With r²SCAN, we obtain for the Pd3Si-terminated Fe2P-type Pd2Si(0001) / 7 atomic planes of N-terminated rock-salt TiN(111) / Pd3Si-terminated Fe2P-type Pd2Si(0001) junction (layers given from bottom to top, coincidence supercell of 3:13:3 surface cells, strain ≤ 2.6%, close-packed directions rotated by 7° then 7° from one crystal to the next, leads in twin orientation) (remark: an idealized interface) a net Bader charge per unit area of the lower Pd$_2$Si of 4.8 e/nm², a TiN net Bader charge per unit interface area of -9.6 e/nm² and an upper-Pd$_2$Si net Bader charge per unit area of 4.8 e/nm².